With RPA, on RPBE's structures, we obtain for the (001) surface of ZrAgIn (space group Pnma) (sites: 1) an adsorption energy of H in the RPA of -0.14 eV, an adsorption energy of OH in the RPA of -0.22 eV and an adsorption energy of H less that of OH in the RPA of 0.08 eV.
With RPA, on RPBE's structures, we obtain for the (100) surface of MgHfPd2Cd (space group C2/m) (sites: 2) an adsorption energy of H in the RPA of -0.21 eV.
With RPA, on RPBE's structures, we obtain for the (110) B2 PdSc surface (sites: 2) an adsorption energy of H in the RPA of -0.52 eV, an adsorption energy of CO in the RPA of -0.95 eV and an adsorption energy of H less that of CO in the RPA of 0.44 eV.
With RPA, on RPBE's structures, we obtain for the (110) HfScN2 surface (space group P4/mmm) (sites: 1) an adsorption energy of H in the RPA of -0.26 eV.